Computed values

PET-MAD-S 1.6 (machine-learned potential) run on Hf2RuPdBi2 (I-42d) finished: lowest Γ-point phonon frequency excluding acoustic modes (imaginary reported as negative) = 70.82 cm-1
PET-MAD-S 1.6 (machine-learned potential) run on Fr3CuAg2As2 (C2/m) finished: lowest Γ-point phonon frequency excluding acoustic modes (imaginary reported as negative) = 25.70 cm-1
GGA-PBEsol run on PtPdAuGa (P4mm) finished: lowest Γ-point phonon frequency excluding acoustic modes (imaginary reported as negative) = 71.81 cm-1
GGA-PBEsol run on Ta4Ru2NiAl9 (P4mm) finished: lowest Γ-point phonon frequency excluding acoustic modes (imaginary reported as negative) = 59.79 cm-1